DFT results

Compound, Symmetry, Functional, Bulk modulus [GPa]
In2Ga2Te3Se3, "Cm, #8", PET-OMat-S+D3(BJ) (machine-learned potential), 31
SnSbSe3, "R-3, #148", rVV10, 31
ZrSn3SSe7, "P3m1, #156", PET-OMat-S+D3(BJ) (machine-learned potential), 36
Cs2AgRhCl6, "Fm-3m, #225", DFT (PBEsol), 38